DFT results

W2MoS6 in Cm was studied in rev-vdW-DF2, where its calculated minimum direct band gap equals 1.283 eV.
Within HSE, Li2ClBr in P3m1 is found to have a calculated minimum direct band gap of 6.433 eV.